Simulation summary

Pb4BiFeTi4O15 in Cmm2; Meep, on r²SCAN+U with the gap of HSE06; extinction ratio of the wire grid at 365 nm: 0.6 dB; WGP transmission T (λ = 365 nm): 96 %
hexagonal Co₂Ge; Meep, on r²SCAN; extinction ratio of the wire grid at 365 nm: 25.2 dB; WGP transmission T (λ = 365 nm): 65 %
La4Sn2O in I4/mmm; Meep, on r²SCAN; extinction ratio of the wire grid at 365 nm: 21.4 dB; WGP transmission T (λ = 365 nm): 65 %
Cs₃MnH₅ in I4/mcm, no. 140, gap: own, wavelength: 365, period: 100, width: 30, height: 150; Meep, on r²SCAN; extinction ratio of the wire grid at 365 nm: 2.8 dB; WGP transmission T (λ = 365 nm): 86 %
Ag₃BiTe₃ in R3̄, no. 148; Meep, on r²SCAN with the gap of HSE06; extinction ratio of the wire grid at 365 nm: 27.8 dB; WGP transmission T (λ = 365 nm): 70 %
TbPd2Cu3 in P6/mmm; Meep, on r²SCAN; extinction ratio of the wire grid at 365 nm: 23.2 dB; WGP transmission T (λ = 365 nm): 66 %
Sc₆FeSb₂ in P6̄2m, no. 189; Meep, on r²SCAN; extinction ratio of the wire grid at 365 nm: 26.3 dB; WGP transmission T (λ = 365 nm): 65 %
ReSi in P213; Meep, on r²SCAN; extinction ratio of the wire grid at 365 nm: 33.1 dB; WGP transmission T (λ = 365 nm): 64 %